Calculated properties

Zr$_{4}$O [R$\bar{3}$, rhombohedral], (10$\bar{1}$0) surface plane / r²SCAN+rVV10 / surface formation energy 2.1 J/m^2
CrAl$_{6}$ [Cmcm, orthorhombic] / r2SCAN meta-GGA / G 56 GPa / E 139 GPa
Cu3Ta7O19 [P63/m] / r2SCAN meta-GGA / DOS effective mass of electrons m$_{de}$ 1.81 mₑ / m*$_{DOS}$,h 4.67 mₑ / closest approach in energy of the next band to the lowest conduction band in the vicinity of the CBM 0.23 eV / lightest principal electron mass 0.47 mₑ / heaviest principal electron mass 1.08 mₑ / magnitude of the exchange splitting of the conduction band edge 0.00 eV
Ag6Au3Cd2 [P-1], (02-1) surface / r2SCAN meta-GGA / surface formation energy 0.9 J/m^2
Ag$_{7}$AuAl$_{8}$O$_{16}$ [P$\bar{6}$m2, hexagonal], carriers: electrons / HSE06 hybrid DFT / HSE06 conduction-band effective mass in the light-mass direction 0.30 mₑ / effective mass m* of electrons along the axis of largest mass from the HSE06 hybrid functional 1.36 mₑ / assured DOS mass m$_{d}$* for electrons from HSE06 0.79 mₑ / electron Fermi-surface complexity factor calculated with the HSE06 hybrid functional 1.5 / assured HSE06 conduction-band complexity factor 1.5 / minimum vertical separation between the two lowest conduction bands near the CBM (HSE06) 0.77 eV
PrCo2P2 [No. 139] / r2SCAN meta-GGA / heat of formation -1.0 eV/atom
Nd$_{3}$Pt$_{2}$ [R$\bar{3}$, rhombohedral], (11$\bar{2}$0) surface plane / r²SCAN+rVV10 / surface formation energy 1.1 J/m^2
Mg$_{3}$MoO$_{6}$ [R3, rhombohedral] / derived from HSE06, and from the study of self-trapping (r²SCAN, with the carrier's self-interaction removed), with any spin-orbit correction / calculated energy gap, corrected for any spin-orbit coupling, minus the depth of the self-trapped electron state below the CBM 2.27 eV
Sr$_{3}$Ga$_{2}$N$_{4}$ [Pnna, orthorhombic] / r2SCAN meta-GGA / net magnetization 0.0 μB per atom
Sc$_{12}$Ni$_{5}$Al [Immm, orthorhombic] / r2SCAN meta-GGA / mass density 4.08 g/cc / formation energy with respect to competing phases 4 meV/atom / E$_{coh}$ 4.52 eV/atom / DOS at the Fermi level 0.93 per eV per atom
Sr$_{2}$LaFe$_{2}$O$_{7}$ [I4/mmm, tetragonal] / r²SCAN+U / mass density 5.85 g/cc / formation energy with respect to competing phases 7 meV/atom / DOS at the Fermi level 0.08 per eV per atom
ZnIn2SnO6 [Ibca] / HSE06 hybrid DFT / calculated direct gap E$_{g}$^dir 2.65 eV
NiZnGa$_{4}$ [I4/mcm, tetragonal] / DFT (PBEsol) / volume 15 Å3/atom
Li$_{3}$Ba$_{2}$TaN$_{4}$ [C2/c, monoclinic] / HSE06 hybrid DFT / calculated band-gap energy 3.4 eV
GdAsTe [Pnma, orthorhombic] / HSE06 hybrid DFT / calculated direct gap E$_{g}$^dir 0.56 eV
Mo$_{2}$RhB$_{2}$ [Pnnm, orthorhombic] / r2SCAN meta-GGA / bulk modulus K 307 GPa